Computed values

Crystal, Symmetry, System, Functional, Remark, Result
Sn3Pb, No. 122, -, rVV10, -, volume per atom 31 Å3/atom
CoPt7, No. 225, +1% equibiaxial strain in (001), PBEsol, -, volume per atom 15 Å3/atom
HgIn4Sb4Te, No. 160, -, PBEsol, -, volume per atom 35 Å3/atom
Li2AgF3, No. 164, pressure: 6 GPa, EV93, doubtful, reciprocal of the direction-averaged inverse hole effective mass 2.923 mₑ
LuScSi, I4/mmm, -, PBEsol, -, volume per atom 21 Å3/atom
MgCd2Cl6, No. 12, -, vdW-DF2, -, electron effective mass m* 0.39 mₑ
W4Mo3, No. 166, -, PBEsol, -, volume per atom 16 Å3/atom
Ca4AgPd3Zn2, No. 5, -, r²SCAN, -, ΔHf -0.6 eV/atom
Ca2Ta2O7, No. 227, uniaxially strained by -1.6% along [111], r²SCAN, -, "reciprocal of the direction-averaged inverse hole effective mass 1.738 mₑ; E(ε) − E(0) 3.171 meV atom⁻¹; σ (uniaxial, tension positive) -4.642 GPa"
Hf2W7, No. 164, -, PET-OMat-S (machine-learned potential), -, ΔHf 0.0 eV/atom
AgHBr2, I4/mcm, -, HSE06, -, ΔHf -0.3 eV/atom
FeIrNi6, No. 123, -, PBEsol, -, volume per atom 11 Å3/atom
Cd3Hg2Te5, No. 44, -, Stillinger-Weber (force field), -, G_VRH 17.57 GPa; E_Hill 46.32 GPa; VRH Poisson's ratio 0.318; longitudinal wave speed cL in a polycrystal 3.125 km s⁻¹; polycrystalline transverse sound velocity 1.613 km s⁻¹; θD^el 166.2 K
AuSn, No. 166, -, LDA, doubtful: it includes the strain energy of another functional's geometry, structural energy difference relative to the P4/mmm form -114.2 meV atom⁻¹
Bi2VAlO6, P4/mmm, -, PBEsol, -, theoretical band gap 0.0 eV
C7H5P, No. 7, -, HSE06+D3, -, minimum first-shell coordination distance d_min of C 1.067 Å; longest C bond length in the first coordination shell 1.426 Å
Pd4Mn5, No. 71, -, r²SCAN, not the ground state; doubtful: it relaxed to a cell whose proportions differ from the given one's by over 8%, lowest optical-branch frequency at the BZ center (negative for an imaginary mode) 26.95 cm^-1
V6MoFe, No. 65, -, LAK, doubtful: it includes the strain energy of another functional's geometry, ΔHf 0.0 eV/atom
Ga3PAs2, No. 119, -, SevenNet-0+D3(BJ) (machine-learned potential), -, ΔHf -0.3 eV/atom
NbVInC, No. 164, -, r²SCAN, -, ΔHf -0.5 eV/atom
Sb2S2Te, No. 139, -, PET-OMAD-S (machine-learned potential), -, lowest optical-branch frequency at the BZ center (negative for an imaginary mode) -70.31 cm^-1
SiTe2, No. 205, -, r2SCAN+rVV10, -, volume per atom 26 Å3/atom
CaCrO2, No. 123, -, r²SCAN, not the ground state, volume per atom 12 Å3/atom
Zr3Se, No. 63, uniaxially strained by +3% along [010], MACE-MPA-0 (machine-learned potential), -, volume per atom 21 Å3/atom